Computed values

| crystal | space group | system | functional | remark | result |
|---|---|---|---|---|---|
| the reaction Ti(C6H6)2(g) + 3 AlH3(N(CH3)3)(g) → Al3Ti(s) + C6H6(g) + 3 N(CH3)3(g) + CH3CH2CH3(g) + 5/4 C2H4(g) + 1/2 CH4(g) | - | - | ωB97M(2) with measured sublimation enthalpies and rev-vdW-DF2's formation energy of the solid | the same calculation in ωB97M-V missed its lab check | ΔrH(298 K) -2.89 eV |
| WSi2 | I4/mmm | free-standing 3.12 nm thick (001) film, 24 atomic layers, both faces Si-terminated and cut 1.29 Å above the next W layer, 300 K, current along [010], by projection on atomic spheres | r2SCAN meta-GGA | - | relative surface-state contribution to the ballistic conductance (states with over 75% weight within 5 Å of the surface) 35 % |